Simulation summary

| Compound | Symmetry | System | Theory | Remark | Result |
|---|---|---|---|---|---|
| AlGaO₃ | Cm | neutral V_Al (4-fold site), 30-atom cell | DFT-PBEsol | - | mean outward shift of the defect site's first shell of neighbours 0.126 Å; largest shift of a host atom 0.176 Å |
| WNbS₃Te | P3m1 | P_S (site 1 of 3), 1 in 12 | DFT-PBEsol | doubtful: it includes the strain energy of another functional's geometry | substitution energy 1.8 eV |
| Mg2ZnO3 | I4/mmm | - | DFT-r2SCAN | - | calculated band gap 3.1 eV |
| HfZrO₄ | Pc | - | DFT-PBEsol | - | volume 12 Å³/atom |
| InScLa₂O₆ (010) surface | P2₁/c | 8.8 Å film | r²SCAN+rVV10 | - | ionization potential 5.9 eV |
| FeNiTlS2 | I-4m2 | - | SevenNet-0 (machine-learned potential) | not the ground state | lowest optical phonon at the zone centre (negative if imaginary) 13.45 cm⁻¹ |
| Ga₂CS | R3m | neutral V_Ga (4-fold site), 28-atom cell | SCAN | doubtful: the moment doesn't fit the electron count, so bands are partly filled on this k-mesh | net spin moment of the cell 1.123 μB; largest spin moment on one atom 0.293 μB |
| Al₂InAsSb₂ (112̄0) surface | P3m1 | 8.7 Å film | WC | - | electron affinity 4.0 eV |
| InGaPSb | R3m | (11-20) surface, 8.6 Å film | DFT-PBEsol | doubtful: it includes the strain energy of another functional's geometry | surface energy 0.4 J/m2 |
| SnGe₃Se₂Te₂ (010) surface | Cm | 6.2 Å film | DFT-PBEsol | - | mean distance to the nearest neighbour 2.596 Å; distance between the film's outermost nuclei 4.238 Å; shortest distance between two atoms 2.346 Å |
| InP | P4/nmm | two-dimensional structure, 2 layers | PBE+D3(BJ) | doubtful | density of states at the Fermi level 0.165 states/eV per atom |
| Sr4Hf2ZrTiO12 | P4/m | - | LAK | doubtful: it includes the strain energy of another functional's geometry | formation energy -3.7 eV/atom |
| ZnLi₂ (112̄0) surface | R3m | 8.5 Å film | DFT-PBE | - | density of states within about 0.2 eV of the Fermi level 0.461 states/eV per atom |
| Ni2AlSb | Pmn21 | (100) surface, 7.7 Å film | DFT-PBE | - | work function 4.5 eV |
| InSc₂Y₂N₅ (100) surface | C2/m | 14.3 Å film | DFT-PBEsol | - | work function 3.4 eV |
| InBP₂ (112̄0) surface | R3m | 7.4 Å film | DFT-PBE | - | mean distance to the nearest neighbour 2.096 Å; distance between the film's outermost nuclei 6.595 Å; shortest distance between two atoms 1.925 Å |